Simulation summary

| crystal | case | functional | remark | s-projected atomic spin population (PAW sphere) [electrons] | p contribution to the atom's net spin in its projector augmented-wave (PAW) sphere [electrons] | l = 2 spin population in the atom's PAW augmentation sphere [electrons] |
|---|---|---|---|---|---|---|
| amorphous InGaZnO4 of low density (5.53 g/cm³) | Ga atom (neighbours O at 1.81, 1.82 and 1.83 Å; H at 1.73 Å; nearest metal Zn at 3.15 Å; 1.73 Å from the defect) at an O vacancy holding two H (charge +1; as two H on metals; the missing O was bonded to 1 Ga and 2 Zn; nearest metals Zn at 1.8 Å, Ga at 2.2 Å, Zn at 2.5 Å, Zn at 3.3 Å and Ga at 3.7 Å) | DFT-r2SCAN | a learned potential made the glass; the structure isn't a minimum in HSE06; this form is never the stable one in HSE06 | -0.002 | 0.010 | 0.011 |